HSE06 hybrid DFT gives intermetallic ZrPd3 [Pm-3m] (remark: without LO-TO splitting) a highest Γ-point phonon frequency of 198 1/cm. r2SCAN meta-GGA predicts that silver copper tantalum telluride (Ag2CuTaTe4) [P-42m] (at 3 GPa) (remark: without LO-TO splitting) has a highest Γ-point phonon frequency of 215 1/cm. PET-OMAD-S (machine-learned potential) gives vanadium molybdenum silicide (V2MoSi) [P42/mmc] (remark: without LO-TO splitting) a highest Γ-point phonon frequency of 383 1/cm. r2SCAN meta-GGA gives half-Heusler PdSnZr (+2% biaxial strain in the (111) plane) (remark: without LO-TO splitting) a highest Γ-point phonon frequency of 195 1/cm. r2SCAN meta-GGA gives AlBN2 [Pmn21] (at 16 GPa) (remark: without LO-TO splitting) a highest Γ-point phonon frequency of 1050 1/cm. GGA-PBEsol gives intermetallic MnPb2 [I4/mcm] (+1.5% shear strain between [110] and [001]) (remark: without LO-TO splitting) a highest Γ-point phonon frequency of 159 1/cm. HSE06 hybrid DFT gives intermetallic Y2CuAl [P4/mmm] (remark: without LO-TO splitting) a highest Γ-point phonon frequency of 247 1/cm. r2SCAN meta-GGA gives gallium aluminum arsenide (GaAlAs2) [Pmm2] (remark: without LO-TO splitting) a highest Γ-point phonon frequency of 378 1/cm.